First-principles data

Crystal	Space group	System	Theory	Remark	Static k value
orthorhombic RbO2Cl	Cmcm, #63	+1% biaxial strain in the (001) plane	r2SCAN+D4	-	5.5
monoclinic Cd3PCl3	Pm, #6	-	DFT-r2SCAN	-	7.9
triclinic ordered Ag2ZnSiSe1.5S2.5	P1, #1	+4.5% uniaxial strain along [100]	DFT-PBEsol	doubtful	10.3
tetragonal dipotassium tellurate	I-42m, #121	-	DFT-PBEsol	-	4.1
monoclinic strontium gold oxide SrAuO2	C2/m, #12	-	DFT-r2SCAN	-	13.8
MgZn4O5	I-4	-	DFT-PBEsol	doubtful	9.1
tetragonal Li6S2Se	I4/mmm, #139	-1.5% biaxial strain in the (001) plane	DFT-PBEsol	-	7.4
BaSiP2O8	C2/m	at 1.5 GPa	DFT-PBEsol	-	8.5